First-principles data

According to r²SCAN, neutral interstitial antimony (Sb_i) in tetragonal lanthanum platinum antimonide LaPt3Sb (I4mm, tetragonal) (cell size N_atoms = 25) has a D(E) averaged from about 0.4 eV below to about 0.4 eV above EF of 0.441 states/eV per atom.
At the r2SCAN+SOC level, neutral antisite magnesium on the yttrium sublattice (Mg_Y) in trigonal Mg3Y3IrAgCu (P3, trigonal) (cell size N_atoms = 27) shows a D(E) averaged from about 0.4 eV below to about 0.4 eV above EF of 0.651 states/eV per atom.
At the SG4 level, orthorhombic V-Rh compound VRh (Cmmm, orthorhombic) shows a D(E) averaged from about 0.4 eV below to about 0.4 eV above EF of 0.925 states/eV per atom.
At the OFR2 level, trigonal hafnium carbide Hf6C (P-31m, trigonal) (remark: doubtful: the average over energy may be far from the value at the Fermi level itself, and can even change the other way) shows a D(E) averaged from about 0.4 eV below to about 0.4 eV above EF of 0.776 states/eV per atom.
According to BEEF-vdW, a neutral Cu-on-Ni antisite (site 1 of 4) in CrNi9Cu2 (P4/mmm) (48-atom cell) has a D(E) averaged from about 0.4 eV below to about 0.4 eV above EF of 1.331 states/eV per atom, a spin polarization ratio near the Fermi energy of -17.63 %, a cell spin magnetic moment of 19.45 μB and a maximum atom-resolved spin moment of 1.790 μB.
At the TM level, orthorhombic hafnium titanium silicide HfTiSi (Pnma, orthorhombic) shows a D(E) averaged from about 0.4 eV below to about 0.4 eV above EF of 0.908 states/eV per atom.
At the mBEEF level, the neutral molybdenum vacancy (V_Mo) (next to 5 Se and 1 Te) in monoclinic TaMo3Se7Te (Cm, monoclinic) (cell size N_atoms = 24) shows a D(E) averaged from about 0.4 eV below to about 0.4 eV above EF of 0.410 states/eV per atom.
At the vdW-DF-cx level, neutral interstitial nitrogen (N_i) in monoclinic chromium tungsten nitride CrWN2 (Cm, monoclinic) (cell size N_atoms = 32) shows a D(E) averaged from about 0.4 eV below to about 0.4 eV above EF of 0.498 states/eV per atom, a spin polarization ratio near the Fermi energy of 0.34 %, a cell spin magnetic moment of 2.761 μB and a maximum atom-resolved spin moment of 2.099 μB.
According to PBEsol+SOC, orthorhombic Pu-Pt compound Pu2Pt (Pnma, orthorhombic) has a D(E) averaged from about 0.4 eV below to about 0.4 eV above EF of 3.114 states/eV per atom, a maximum atom-resolved spin moment of 4.956 μB and a largest magnitude of the atomic orbital moment μL of 2.429 μB.
At the HSE level, the neutral indium vacancy (V_In) in tetragonal Ti-In-Ga compound Ti5InGa2 (I4/mcm, tetragonal) (cell size N_atoms = 32) shows a D(E) averaged from about 0.4 eV below to about 0.4 eV above EF of 0.671 states/eV per atom.
At the r²SCAN level, the neutral copper vacancy (V_Cu) (site 1 of 2) in monoclinic Ca-Pd-Cu compound CaPd6Cu6 (C2/m, monoclinic) (cell size N_atoms = 26) (remark: doubtful: the average over energy may be far from the value at the Fermi level itself, and can even change the other way) shows a D(E) averaged from about 0.4 eV below to about 0.4 eV above EF of 0.395 states/eV per atom.
At the optPBE-vdW level, an arsenic-on-iron substitution (As_Fe) in cubic manganese iron silicide MnFe2Si (Fm-3m, cubic) (1 out of 16) (remark: doubtful) shows a D(E) averaged from about 0.4 eV below to about 0.4 eV above EF of 0.825 states/eV per atom, a spin polarization ratio near the Fermi energy of 72.90 %, a cell spin magnetic moment of 27 μB and a maximum atom-resolved spin moment of 2.517 μB.
According to r2SCAN+SOC, Ti2In5 (P4/mbm) has a D(E) averaged from about 0.4 eV below to about 0.4 eV above EF of 0.631 states/eV per atom.
According to r2SCAN+SOC, hexagonal Ta-Ti-Cu compound Ta3TiCu3 (P-6m2, hexagonal) has a D(E) averaged from about 0.4 eV below to about 0.4 eV above EF of 0.879 states/eV per atom and an E_mix (ref. Ta4Cu3 and Ti4Cu3, both P6/mmm) of 6.680 meV per atom.
At the LDA level, a silver-on-magnesium substitution (Ag_Mg) in hexagonal Mg-La-Sn compound MgLaSn (P63/mmc, hexagonal) (1 out of 12) shows a D(E) averaged from about 0.4 eV below to about 0.4 eV above EF of 0.508 states/eV per atom.
At the r²SCAN level, cubic Ta4CuTe4Se4 (F-43m, cubic) shows a D(E) averaged from about 0.4 eV below to about 0.4 eV above EF of 0.689 states/eV per atom.